Simulation summary

DFT-HSE06 run on Zn2GeSiAs4 (I-42m) finished: energy of formation = -0.22 eV per atom
vdW-DF-cx run on Au4Ca4Bi3Sb (P-43m) finished: energy of formation = -0.73 eV per atom
DFT-r2SCAN run on BaSr2Mn2O8 (R3m) finished: energy of formation = -2.54 eV per atom
DFT-HSE06 run on SrLaZnNbO6 (P1) (remark: doubtful) finished: energy of formation = -2.85 eV per atom